First-principles data

formula; space group; case; theory; remark; result
copper dialuminide; No. 140; freestanding 3.96 nm thick membrane with (110) surface orientation, made, 37-layer slab, Al-terminated on both sides, outermost Al–Al interlayer spacing 1.35 Å before relaxation, transport along [001] at 300 K, projected onto atomic spheres; r2SCAN meta-GGA; -; fraction of the ballistic conductance carried by surface states (more than 75% of their weight within 5 Å of the surface) 0.0 %
CH₂NC(ads) on RhAl(110) with Al/Rh termination; -; -; optB88-vdW//rev-vdW-DF2; the same calculation in rev-vdW-DF2 missed its lab check; ΔEf (vs. CH₄(g), NH₃(g), H₂(g)) 3.54 eV
amorphous oxide with a metal composition of In:Ga:Zn = 1:2:1; -; "H atom (neighbours Zn at 1.82 Å (which has 4 O), In at 1.90 Å (5 O); nearest O at 2.48 and 2.49 Å) at interstitial H (charge -1; as H on metal; nearest metals Zn at 1.8 Å, In at 1.9 Å, Zn at 2.8 Å, Ga at 3.0 Å and Zn at 3.2 Å)"; LAK on r2SCAN geometries; "such values missed their lab check, which had only other elements; a learned potential made the glass; usually not the lowest form at this charge; includes a lasting rearrangement of the glass"; "²H quadrupolar coupling constant (C_Q) 0.032 MHz; η (EFG) 0.80"
hydroxylated wurtzite ZnO(0001) with 5.6×10¹⁴ cm⁻² bridging OH groups; -; reaction O-H* + GaMe3 → O-GaMe2* + CH4 (first ligand exchange), 1.08 nm² surface cell; ωB97M-V//r2SCAN+rVV10; "r2SCAN+rVV10 missed its lab check on barriers; a more strongly bound state lies off this path; the polar slab has an unscreened field"; energy barrier measured from the adsorbed state 1.39 eV
ordered Hf₀.₅Zr₀.₅O₂; No. 7; Y incorporated on the Hf sublattice (Y_{Hf}), net magnetization 1 μB (q = 0), 0 μB (q = -1); r2SCAN meta-GGA; "the same atoms are lower as another defect; the host itself traps this carrier about as well; this method missed its lab check"; "trap level Et − Ev (0/-1) 0.04 eV; trap depth Ec − Et (0/-1) 4.42 eV"
clean, distorted cubic TaN(100) surface; -; "O atom (in C5H7O; bonded to C, and to Ta of the surface) of reacted acetylacetone (enol) (split into C5H7O (on Ta) and OH (on Ta)), areal coverage of 0.65 per square nanometer"; RPBE ΔSCF on r2SCAN+rVV10 geometries; "not checked against measurements; the thin slab distorts; the surface is metastable, as it has a lower form; the slab is probably too thin, so it may be 0.4 eV off; other products may be lower"; core-level O 1s binding-energy shift (relative to O bonded to C in gaseous Hacac, after adding the adsorbate-free surface's work function) -2.47 eV
gaseous SeMe(SiH3); -; name: methyl(silyl)selenium; ωB97M-V//ωB97X-D3(BJ); -; "Se 4p component of the MO emptied upon vertical ionization 89 %; H 1s component of the MO emptied upon vertical ionization 9 %; r.m.s. radius of the orbital that loses an electron on vertical ionisation 1.6 Å"
otherwise clean Si(001) 2×1 surface with one P atom in the nearest equivalent outermost-layer site not bonded to the site; -; "reaction SiH3* → SiH2* + H* (decomposition of an adsorbed fragment; the group's H moves to a surface Si atom that is three or more bonds from its site, and its Si atom bonds to a surface Si atom that is two bonds from its site) at the two atoms of one dimer (Si-SiH3 and Si-H), 2.36 nm² surface cell"; transition-state theory on RPBE//r2SCAN+rVV10; "r2SCAN+rVV10 missed its lab check on barriers; a bare dimer is flat rather than buckled in some state"; "log10 of k in 1/s for the activated step at a temperature of 400 °C 2.9; log10 of k in 1/s for the activated step at a temperature of 600 °C 5.1; log10 of k in 1/s for the activated step at a temperature of 800 °C 6.5; log10 of k in 1/s for the activated step at a temperature of 1000 °C 7.5"
the aqueous conversion of [Ga(CH3N5)(OH)2(H2O)3]⁺ (octahedral, singlet, ligand bound by 1 ring N, protonated at ring N) to [Ga(CH3N5)(OH)2(H2O)2]⁺ (trigonal bipyramidal, singlet, ligand bound by 1 ring N, protonated at ring N); -; "balanced by liquid water; ligand, in any protonation state: 5-aminotetrazolate"; PBE0-D3(BJ)/SMD//B3LYP-D4 with no outer waters; not checked against measurements; standard Gibbs free energy change at 25 °C -16.3 kJ/mol
gas-phase reaction SbCl3(NH3) → SbCl3 + NH3; -; -; CCSD(T)//PBE0-D3(BJ); not checked against measurements; bond dissociation enthalpy, ΔH_298 36.8 kJ/mol
(101) surface of α-cristobalite SiO₂ with 4.9 Q³ silanols/nm²; -; "band of the antisymmetric deformation of CH3 bonded to C (mixed with the antisymmetric deformation of CH3 bonded to O; 2 modes per cell) at the reacting site after the step O-H* + Si(nPr)(OMe)3 → O-Si(nPr)(OMe)2* + MeOH, cell area 1.6 nm²"; rev-vdW-DF2; "not checked against measurements; the product may have lower forms"; IR band intensity per simulation cell (electric field along the surface normal) 11 km/mol
C at the Mo(110)/α-quartz SiO₂(0001) coincidence interface with O-terminated SiO₂; -; areal solute density 1/1.19 nm⁻², commensurate 17:6 surface cells, θ = 4.7°, ε(SiO₂) = -0.9%, -4.3%; RPBE; "not checked against measurements; an idealized interface, with no sites tried inside the SiO2; the partner has distorted"; impurity segregation energy at the preferred site with respect to an interstitial position in bulk Mo (negative = exothermic) -1.51 eV
HfCl₄ on clean Pd(111); -; molecularly adsorbed at 0.95 per nm²; rev-vdW-DF2; -; closest bonding distance of adsorbate Hf to surface Pd 2.80 Å
a-Si₂N₂O; -; reaction Si-O + HBr → Si-Br + H-O of one molecule with one Si-O bond, one representative site, d(Si–O) = 1.64 Å, ∠Si–O–Si = 126°, attacked Si bound to 1 O + 3 N, leaving O to 2 Si; r2SCAN+rVV10; "this method missed its lab check on reaction energies; a learned potential made the glass; other bonds change too"; energy of the product minus that of the free molecule plus the empty glass 1.46 eV
isolated slab with 7 metal-atom layers built from bulk ferroelectric Pca21 ZrO₂ in the (011) orientation; -; polar c axis, bare surfaces; r2SCAN+rVV10; "not checked against measurements; it may have no barrier to the lower form; only metastable"; "bulk-normalized polar displacement at the slab center (component along the bulk polarization) 64 %; magnitude of the cation off-centring relative to the anions, parallel to the surface, at the centre of the film 0.201 Å; mid-film polar displacement δz (cations relative to anions, z toward the positive face) 0.068 Å"
F/NH-terminated amorphous Si₃N₄ (4.3 F nm⁻², 4.3 NH nm⁻²); -; reaction F* + HfCl4 → Cl* + HfFCl3, 1.16 nm² supercell; r2SCAN+rVV10; "not checked against measurements; its edge-sharing tetrahedra may be unusually reactive; one patch of a glass that a learned potential made; the slab has a lower form"; "reaction energy from the separated reactants to the adsorbed products -0.62 eV; energy of the separated products relative to the separated reactants 0.35 eV; desorption energy E_des of the gas-phase product 0.97 eV"